Calculated properties

Formula, Functional, Remark, Result
Fm3̄m MgS(100) deposited on P3̄m1 SrMg₂N₂(101̄1), r2SCAN+rVV10, -, work of separation 0.804 J/m²; shortest distance across 2.15 Å; interface dipole 1.02 eV
"Pm3̄m YPt₃(111) deposited on Fm3̄m MgO(100), coincidence cell 2", r2SCAN+rVV10, this method failed a lab check: work of separation, work of separation 1.11 J/m²
P3̄m1 SrMg₂Sb₂(101̄1) deposited on P3̄m1 SrMg₂Bi₂(101̄1), r2SCAN+rVV10, -, work of separation 1.04 J/m²; shortest distance across 2.85 Å; interface dipole -0.148 eV
TiAl(101)/Al-terminated 211 MAX-type Ti₂AlN(0001), r2SCAN+rVV10, -, work of separation 3.01 J/m²; work of adhesion (at most twice the metal's surface energy) 3.01 J/m²; contact angle 62.1 degrees; spacing 2.31 Å